{"formula": "CrPt6Sb", "sg": "P4/mmm", "case": "neutral Cr vacancy, 32-atom cell, from the pure elements", "xc": "r2SCAN meta-GGA", "E_f [eV]": 1.5}
{"formula": "BiPd6Ti", "sg": "P4/mmm, no. 123", "case": "neutral Bi vacancy (VBi), 32 atoms per supercell, pure elements as reference", "xc": "r2SCAN meta-GGA", "E_f [eV]": 1.2}
{"formula": "Pd2O3", "sg": "Cmmm", "case": "neutral C interstitial, 30-atom cell, Pd-rich", "xc": "r2SCAN meta-GGA", "E_f [eV]": 1.8}
{"formula": "GaIn7Se5Te3", "sg": "P3m1, no. 156", "case": "neutral In vacancy (VIn) (site 1 of 7), 48 atoms per supercell, pure elements as reference", "xc": "rVV10", "E_f [eV]": 2.6}
{"formula": "ordered CdS0.6Se0.4", "sg": "C2, no. 5", "case": "neutral Se-on-S antisite defect (SeS) (site 2 of 2), 30 atoms per supercell, pure elements as reference", "xc": "DFT (PBEsol)", "E_f [eV]": 0.2}
{"formula": "Co3In2O8", "sg": "C2/m, no. 12", "case": "neutral Co vacancy (VCo) (site 2 of 2), 26 atoms per supercell, pure elements as reference", "xc": "DFT-LDA", "remark": "doubtful: it includes the strain energy of another functional's geometry", "E_f [eV]": 5.1}
{"formula": "Hg10SSeTe8", "sg": "P1, no. 1", "case": "neutral Te vacancy (VTe) (site 3 of 8), 40 atoms per supercell, pure elements as reference", "xc": "SevenNet-l3i5 (machine-learned potential)", "E_f [eV]": 1.1}
{"formula": "Mg6SiO8", "sg": "Fm-3m", "case": "neutral Mg vacancy, 60-atom cell, from the pure elements", "xc": "HSE06 hybrid DFT", "remark": "doubtful: it includes the strain energy of another functional's geometry", "E_f [eV]": 10.0}
{"formula": "tricesium arsenide (Cs3As)", "sg": "P6_3cm, no. 185", "case": "neutral Cs vacancy (VCs) (next to 4 As and 8 Cs), 24-atom cell, Cs-rich growth conditions", "xc": "DFT (PBEsol)", "E_f [eV]": 0.7}
{"formula": "AlAsInP", "sg": "P-4m2, no. 115", "case": "neutral As-on-P antisite defect (AsP), 32 atoms per supercell, pure elements as reference", "xc": "HSE06 hybrid DFT", "remark": "doubtful: it includes the strain energy of another functional's geometry", "E_f [eV]": 0.1}
{"formula": "Ag2SbSn", "sg": "P2_1/m, no. 11", "case": "neutral Sn-on-Ag antisite defect (SnAg) (site 2 of 2), 32 atoms per supercell, pure elements as reference", "xc": "r2SCAN meta-GGA", "E_f [eV]": 0.3}
{"formula": "CoMoRhRu", "sg": "Pm, no. 6", "case": "neutral Co-on-Mo antisite defect (CoMo) (site 1 of 2), 32 atoms per supercell, pure elements as reference", "xc": "DFT (PBEsol)", "remark": "doubtful: the cells may be in different spin or electronic states, so their differences needn't come from the stated change", "E_f [eV]": 1.5}
{"formula": "La14InSn", "sg": "P4/mmm", "case": "neutral La vacancy (site 5 of 5), 32-atom cell, from the pure elements", "xc": "r2SCAN meta-GGA", "E_f [eV]": 1.2}
{"formula": "Nb4Si3V", "sg": "C2/c, no. 15", "case": "neutral Si vacancy (Vac_Si) (next to 8 Nb and 2 V), 32 atoms per supercell, pure elements as reference", "xc": "HSE06 hybrid DFT", "remark": "doubtful: it includes the strain energy of another functional's geometry", "E_f [eV]": 4.6}
{"formula": "Bi2LaPd", "sg": "C2/m, no. 12", "case": "neutral Pd vacancy (VPd), 32 atoms per supercell, pure elements as reference", "xc": "r2SCAN meta-GGA", "E_f [eV]": 0.7}
{"formula": "Mo3Se7TeW", "sg": "Pm, no. 6", "case": "neutral W-on-Mo antisite defect (WMo) (next to 6 Se), 24 atoms per supercell, pure elements as reference", "xc": "r²SCAN+rVV10", "E_f [eV]": 0.4}
{"formula": "CuPd9Zr2", "sg": "P4/mmm, no. 123", "case": "neutral Zr vacancy (VZr), 24 atoms per supercell, pure elements as reference", "xc": "DFT-LDA", "remark": "doubtful: it includes the strain energy of another functional's geometry", "E_f [eV]": 6.1}
{"formula": "CaCdPd", "sg": "Pnma, no. 62", "case": "neutral Ca-on-Cd antisite defect (CaCd), 24 atoms per supercell, pure elements as reference", "xc": "r²SCAN+D3(BJ)", "E_f [eV]": 0.4}
{"formula": "Ag2AsS4Zn", "sg": "I-4, no. 82", "case": "neutral Ag-on-As antisite defect (AgAs), 32 atoms per supercell, pure elements as reference", "xc": "HSE06 hybrid DFT", "remark": "doubtful: it includes the strain energy of another functional's geometry", "E_f [eV]": -0.5}
{"formula": "AlGa4In3P8", "sg": "Pm, no. 6", "case": "neutral P vacancy (VP) (site 2 of 8), 32 atoms per supercell, pure elements as reference", "xc": "DFT-LDA", "remark": "doubtful: it includes the strain energy of another functional's geometry", "E_f [eV]": 3.7}
{"formula": "C5Hf3Ta2", "sg": "C2/m, no. 12", "case": "neutral Hf-on-Ta antisite defect (HfTa), 30 atoms per supercell, pure elements as reference", "xc": "MS1", "remark": "doubtful: it includes the strain energy of another functional's geometry", "E_f [eV]": -0.9}
{"formula": "C3Hf2NTa2", "sg": "Pmmm, no. 47", "case": "neutral Ta-on-Hf antisite defect (TaHf) (next to 4 C and 2 N), 32 atoms per supercell, pure elements as reference", "xc": "MS1", "remark": "doubtful: it includes the strain energy of another functional's geometry", "E_f [eV]": 1.5}
{"formula": "Ge4Se3SnTe2", "sg": "P1, no. 1", "case": "neutral Ge-on-Te antisite defect (GeTe) (3-fold site), 30 atoms per supercell, pure elements as reference", "xc": "r2SCAN meta-GGA", "E_f [eV]": 1.4}
{"formula": "c-Zr3N4", "sg": "I-43d", "case": "neutral F interstitial, 28-atom cell, Zr-rich", "xc": "DFT-LDA", "remark": "doubtful: it includes the strain energy of another functional's geometry", "E_f [eV]": -0.3}